Q: What does r²SCAN give for diaspore-type gallium oxyhydroxide?
A: The mass per unit volume is 4.82 g/cm^3, the formation energy with respect to competing phases is 18 meV atom⁻¹ and the energy of cohesion is 4.42 eV per atom.
Experiment gives GaO(OH) (Pnma) a density of 5.23 g/cm³ (orthorhombic, 298 K).

Q: What does r²SCAN give for LiOs2Be7Si2 (R3m)?
A: The mass per unit volume is 7.37 g/cm^3, the energy of cohesion is 4.80 eV per atom and the N(EF) is 0.323 per eV per atom.

Q: What does r²SCAN give for NdY2O3Br3 (P4/nmm)?
A: The mass per unit volume is 5.22 g/cm^3 and the formation energy with respect to competing phases is 8 meV atom⁻¹.

Task: estimate the r²SCAN result for NaCa2BiH2 (Cmcm).
Answer: mass per unit volume 3.92 g/cm^3, formation energy with respect to competing phases 57 meV atom⁻¹ and energy of cohesion 2.74 eV per atom

Task: estimate the rev-vdW-DF2 result for ThPtSi (I41md).
Answer: mass per unit volume 11.87 g/cm^3, formation energy with respect to competing phases -45 meV atom⁻¹ and N(EF) 0.77 per eV per atom

Q: What does r²SCAN give for Au2Ga2Sn (I4/mmm)?
A: The mass per unit volume is 11.00 g/cm^3, the formation energy with respect to competing phases is 117 meV atom⁻¹, the energy of cohesion is 3.24 eV per atom and the N(EF) is 0.40 per eV per atom.

Task: estimate the r2SCAN+rVV10 result for HgReO4 (mercury(I) perrhenate) (P-1).
Answer: mass per unit volume 7.54 g/cm^3 and energy of cohesion 4.78 eV per atom
Experiment gives HgReO4 (phase not stated) a density of 7.23 g/cm³.

Task: estimate the r²SCAN result for V2Re2OsSi (P-3m1).
Answer: mass per unit volume 14.31 g/cm^3, energy of cohesion 6.64 eV per atom and N(EF) 0.164 per eV per atom